Computed values

The (100) surface of ZrIrSi [Pnma] (9.8 Å film) was studied in PBEsol, where its electronic density of states near the Fermi level (within about 0.2 eV) equals 0.603 states/eV per atom.
Within PBEsol, the point defect Mn_Ni in PtNiCuAl [Pmmm] (substitution level 1/8) is found to have a substitution energy E_sub of 0.78 eV.
a (100)-oriented CoPt3Ni2 surface [C2/m] (19.4 Å thick film) was studied in rev-vdW-DF2, where its total magnetic moment per atom equals 0.72 μB/atom.
a (110)-oriented TiPt2Zn2 surface [C2/m] (9.8 Å thick film) was studied in HSE06, where its calculated electronic band gap equals 0.00 eV.
Within PBEsol+D3(BJ), the point defect Si_As in ordered CdGeP1.5As0.5 [C2] (substitution level 1/4) (remark: doubtful: the moment doesn't fit the electron count, so bands are partly filled on this k-mesh) is found to have a total magnetic moment per cell of 0.886 μ_B and a maximum spin magnetic moment on a single atom of 0.338 μ_B.
Within r2SCAN, the point defect Ba_i[0] in Ba2PtZn3Ga4 [P-4m2] (simulation box of 30 atoms) is found to have an electronic density of states near the Fermi level (within about 0.4 eV) of 0.467 states/eV per atom.
The (100) surface of InCrO3 [Pnma] (10.7 Å film) was studied in HISS (remark: not the ground state), where its E_vac − E_CBM equals 3.87 eV.
Within r2SCAN, the point defect Si_Ga in Sc2ZnGa [P4/mmm] (substitution level 1/8) is found to have an electronic density of states near the Fermi level (within about 0.4 eV) of 0.564 states/eV per atom.